Simulation summary

amorphous gallium zinc oxide with an atomic Ga:Zn ratio of 1:1, O atom (bonded to 3 Ga; 2.95 Å from the defect) at an O vacancy (charge +2; the missing O was bonded to 1 Ga and 2 Zn; nearest metals Zn at 2.5 Å, Zn at 2.5 Å, Ga at 2.8 Å, Ga at 3.1 Å and Ga at 3.4 Å) / HSE06 on r2SCAN geometries (remark: such values missed their lab check; a learned potential made the glass; includes a lasting rearrangement of the glass) / ¹⁷O quadrupolar coupling constant C_Q: 6.19 MHz
amorphous oxide with a metal composition of In:Ga:Zn = 1:4:1, O atom (bonded to 3 Ga; 2.92 Å from the defect) at an O vacancy holding two H (charge 0; as two H on metals; the missing O was bonded to 1 In, 1 Ga and 1 Zn; nearest metals Ga at 1.7 Å, Zn at 2.1 Å, In at 2.3 Å, Ga at 3.3 Å and Ga at 3.7 Å) / LAK on r2SCAN geometries (remark: such values missed their lab check; a learned potential made the glass) / ¹⁷O quadrupolar coupling constant C_Q: 5.45 MHz
amorphous indium zinc oxide with an atomic In:Zn ratio of 5:1, O atom (bonded to 3 In and 1 Zn; 3.10 Å from the defect) at an O vacancy holding one H (charge +1; as H on metal; the missing O was bonded to 1 In and 2 Zn; nearest metals Zn at 1.8 Å, Zn at 1.9 Å, In at 2.0 Å, In at 3.2 Å and In at 3.7 Å) / HSE06 on r2SCAN geometries (remark: such values missed their lab check; a learned potential made the glass) / ¹⁷O quadrupolar coupling constant C_Q: 1.54 MHz
amorphous oxide with a metal composition of In:Ga:Zn = 3:2:1, O atom (bonded to 2 In, 1 Ga and 1 Zn; 3.22 Å from the defect) at interstitial H (charge -1; as H on metal; nearest metals Zn at 1.8 Å, In at 1.8 Å, In at 2.7 Å, Zn at 3.3 Å and Zn at 3.3 Å) / DFT-r2SCAN (remark: such values missed their lab check; a learned potential made the glass; usually not the lowest form at this charge; the sign means little, as η is near 1) / ¹⁷O quadrupolar coupling constant C_Q: -2.25 MHz / quadrupolar asymmetry: 0.94
amorphous oxide with a metal composition of In:Ga:Zn = 2:1:2, O atom (bonded to 1 In, 1 Ga and 2 Zn; 2.85 Å from the defect) at an O vacancy holding one H (charge +1; as H on metal; the missing O was bonded to 2 In and 1 Ga; nearest metals In at 2.0 Å, Ga at 2.0 Å, In at 2.1 Å, Ga at 3.2 Å and Zn at 3.6 Å) / LAK on r2SCAN geometries (remark: such values missed their lab check; a learned potential made the glass; includes a lasting rearrangement of the glass) / ¹⁷O quadrupolar coupling constant C_Q: 2.30 MHz
amorphous gallium zinc oxide with an atomic Ga:Zn ratio of 1:2, O atom (bonded to 4 Zn at 1.87 to 2.11 Å), defect-free, melt-quenched sample 4 / r2SCAN with semicore states (remark: such values missed their lab check; a learned potential made the glass) / ¹⁷O quadrupolar coupling constant C_Q: 2.67 MHz
amorphous indium zinc oxide with an atomic In:Zn ratio of 1:5, O atom (bonded to 4 Zn; 3.00 Å from the defect) at interstitial H (charge -1; as H on metal; nearest metals Zn at 1.7 Å, Zn at 1.7 Å, Zn at 2.9 Å, Zn at 3.1 Å and Zn at 3.2 Å) / HSE06 on r2SCAN geometries (remark: such values missed their lab check; a learned potential made the glass; usually not the lowest form at this charge) / ¹⁷O quadrupolar coupling constant C_Q: 2.78 MHz
amorphous oxide with a metal composition of In:Ga:Zn = 3:1:1, O atom (bonded to 1 In and 2 Ga; to 2 In and 2 Ga without the defect; 3.00 Å from the defect) at interstitial H (charge -1; as H on metal; nearest metals Zn at 1.6 Å, Ga at 1.8 Å, In at 3.1 Å, In at 3.3 Å and In at 3.3 Å) / LAK on r2SCAN geometries (remark: such values missed their lab check; a learned potential made the glass; usually not the lowest form at this charge) / ¹⁷O quadrupolar coupling constant C_Q: 5.29 MHz
amorphous oxide with a metal composition of In:Ga:Zn = 1:1:4, O atom (bonded to 1 In, 1 Ga and 2 Zn; 3.11 Å from the defect) at interstitial H (charge -1; as H on metal; nearest metals Zn at 1.6 Å, Zn at 1.7 Å, In at 2.9 Å, In at 2.9 Å and Zn at 3.0 Å) / HSE06 on r2SCAN geometries (remark: such values missed their lab check; a learned potential made the glass; usually not the lowest form at this charge) / ¹⁷O quadrupolar coupling constant C_Q: 2.31 MHz
amorphous indium gallium oxide with an atomic In:Ga ratio of 2:1, O atom (bonded to 4 In at 2.19 to 2.30 Å), defect-free, melt-quenched sample 3 / LAK on r2SCAN geometries (remark: such values missed their lab check; a learned potential made the glass) / ¹⁷O quadrupolar coupling constant C_Q: 1.54 MHz
amorphous gallium zinc oxide with an atomic Ga:Zn ratio of 1:5, O atom (bonded to 4 Zn; 2.99 Å from the defect) at an O vacancy (charge +2; the missing O was bonded to 4 Zn; nearest metals Zn at 2.1 Å, Zn at 2.6 Å, Zn at 2.7 Å, Zn at 2.8 Å and Zn at 3.4 Å) / HSE06 on r2SCAN geometries (remark: such values missed their lab check; a learned potential made the glass; the sign means little, as η is near 1) / ¹⁷O quadrupolar coupling constant C_Q: -1.44 MHz
amorphous indium zinc oxide with an atomic In:Zn ratio of 2:1, O atom (bonded to 1 In and 3 Zn; 3.10 Å from the defect) at an O vacancy holding one H (charge -1; as H on metal; the missing O was bonded to 2 In and 2 Zn; nearest metals Zn at 1.8 Å, In at 1.8 Å, Zn at 2.3 Å, In at 2.3 Å and Zn at 3.3 Å) / LAK on r2SCAN geometries (remark: such values missed their lab check; a learned potential made the glass; the structure isn't a minimum in HSE06; it may ionize in a larger cell; metals trap two of the electrons, and in HSE06 such forms are almost never as stable as charge +1; the sign means little, as η is near 1) / ¹⁷O quadrupolar coupling constant C_Q: -2.10 MHz
amorphous In-Ga-Zn oxide (In:Ga:Zn = 2:3:1), O atom (bonded to 1 Ga and 2 Zn; 3.86 Å from the defect) at interstitial H (charge -1; as H on metal; nearest metals In at 2.0 Å, In at 2.0 Å, Ga at 2.6 Å, Zn at 3.2 Å and In at 3.3 Å) / HSE06 on r2SCAN geometries (remark: such values missed their lab check; a learned potential made the glass; usually not the lowest form at this charge) / ¹⁷O quadrupolar coupling constant C_Q: 4.93 MHz
amorphous oxide with a metal composition of In:Ga:Zn = 10:1:1, O atom (bonded to 4 In at 2.08 to 2.39 Å), defect-free, melt-quenched sample 5 / LAK on r2SCAN geometries (remark: such values missed their lab check; a learned potential made the glass; the sign means little, as η is near 1) / ¹⁷O quadrupolar coupling constant C_Q: -2.12 MHz
amorphous In-Ga-Zn oxide (In:Ga:Zn = 5:1:6), O atom (neighbours Zn at 1.92 Å (which has 4 O), Zn at 1.96 Å (4 O), Zn at 2.08 Å (3 O), In at 2.16 Å (6 O); 2.92 Å from the defect) at an O vacancy holding one H (charge -1; as H on metal; the missing O was bonded to 1 In, 1 Ga and 2 Zn; nearest metals Ga at 1.5 Å, Zn at 1.9 Å, In at 2.0 Å, Zn at 2.7 Å and Zn at 2.8 Å) / LAK on r2SCAN geometries (remark: such values missed their lab check; a learned potential made the glass; it may ionize in a larger cell; metals trap two of the electrons, and in HSE06 such forms are almost never as stable as charge +1) / ¹⁷O quadrupolar coupling constant C_Q: -1.87 MHz / quadrupolar asymmetry: 0.74
amorphous indium zinc oxide with an atomic In:Zn ratio of 1:2, O atom (bonded to 1 In and 3 Zn; 3.29 Å from the defect) at an O vacancy with one H 2.9 Å away (charge -1; as H on metal; the missing O was bonded to 4 Zn; the metals nearest to the vacant site are Zn at 1.5 Å, Zn at 1.6 Å, Zn at 1.8 Å, Zn at 2.3 Å and Zn at 3.2 Å) / LAK on r2SCAN geometries (remark: such values missed their lab check; a learned potential made the glass; it may ionize in a larger cell; metals trap two of the electrons, and in HSE06 such forms are almost never as stable as charge +1) / ¹⁷O quadrupolar coupling constant C_Q: 3.12 MHz
amorphous gallium zinc oxide with an atomic Ga:Zn ratio of 5:1, O atom (bonded to 3 Ga; 3.02 Å from the defect) at an O vacancy with one H 2.9 Å away (charge -1; as H on metal; the missing O was bonded to 3 Ga; the metals nearest to the vacant site are Ga at 1.6 Å, Ga at 1.6 Å, Ga at 2.1 Å, Ga at 3.4 Å and Ga at 3.4 Å) / HSE06 on r2SCAN geometries (remark: such values missed their lab check; a learned potential made the glass; metals trap two of the electrons) / ¹⁷O quadrupolar coupling constant C_Q: 4.98 MHz
amorphous indium zinc oxide with an atomic In:Zn ratio of 1:1, O atom (bonded to 2 In and 2 Zn at 2.00 to 2.45 Å), defect-free, melt-quenched sample 7 / r2SCAN with semicore states (remark: such values missed their lab check; a learned potential made the glass) / ¹⁷O quadrupolar coupling constant C_Q: 5.25 MHz
am-Ga2O3, O atom (bonded to 3 Ga; 2.62 Å from the defect) at an O vacancy holding one H (charge +1; as H on metal; the missing O was bonded to 3 Ga; nearest metals Ga at 1.9 Å, Ga at 2.1 Å, Ga at 2.1 Å, Ga at 3.0 Å and Ga at 3.2 Å) / LAK on r2SCAN geometries (remark: such values missed their lab check; a learned potential made the glass) / ¹⁷O quadrupolar coupling constant C_Q: 5.12 MHz
am-In2O3, O atom (bonded to 4 In at 2.10 to 2.30 Å), defect-free, melt-quenched sample 6 / LAK on r2SCAN geometries (remark: such values missed their lab check; a learned potential made the glass) / ¹⁷O quadrupolar coupling constant C_Q: 2.28 MHz
amorphous indium gallium oxide with an atomic In:Ga ratio of 1:1, O atom (bonded to 1 In and 3 Ga; to 3 Ga without the defect; 3.34 Å from the defect) at an O vacancy with one H 3.3 Å away (charge -1; as H on metal; the missing O was bonded to 1 In and 2 Ga; the metals nearest to the vacant site are In at 1.5 Å, Ga at 1.7 Å, Ga at 2.7 Å, Ga at 3.5 Å and In at 3.7 Å) / LAK on r2SCAN geometries (remark: such values missed their lab check; a learned potential made the glass; metals trap two of the electrons, and in HSE06 such forms are almost never as stable as charge +1) / ¹⁷O quadrupolar coupling constant C_Q: 2.05 MHz
amorphous indium gallium oxide with an atomic In:Ga ratio of 1:2, O atom (bonded to 2 In and 1 Ga at 1.84 to 2.13 Å) (the lower in coupling of 2 such), defect-free, melt-quenched sample 8 / r2SCAN with semicore states (remark: such values missed their lab check; a learned potential made the glass) / ¹⁷O quadrupolar coupling constant C_Q: 5.51 MHz
amorphous oxide with a metal composition of In:Ga:Zn = 1:3:2, O atom (bonded to 1 In and 3 Zn; 2.87 Å from the defect) at an O vacancy holding two H (charge +2; as one H on metal and a hydroxyl; the missing O was bonded to 1 Ga and 3 Zn; nearest metals Zn at 1.8 Å, Zn at 1.9 Å, Ga at 2.2 Å, Zn at 2.9 Å and Ga at 3.3 Å) / DFT-r2SCAN (remark: such values missed their lab check; a learned potential made the glass) / ¹⁷O quadrupolar coupling constant C_Q: 2.81 MHz / quadrupolar asymmetry: 0.60
amorphous gallium zinc oxide with an atomic Ga:Zn ratio of 2:1, O atom (bonded to 4 Ga; 2.84 Å from the defect) at an O vacancy with one H 3.5 Å away (charge -1; as H on metal; the missing O was bonded to 2 Ga and 1 Zn; the metals nearest to the vacant site are Ga at 1.3 Å, Ga at 1.8 Å, Zn at 2.1 Å, Ga at 3.2 Å and Ga at 3.5 Å) / HSE06 on r2SCAN geometries (remark: such values missed their lab check; a learned potential made the glass; metals trap two of the electrons) / ¹⁷O quadrupolar coupling constant C_Q: 3.56 MHz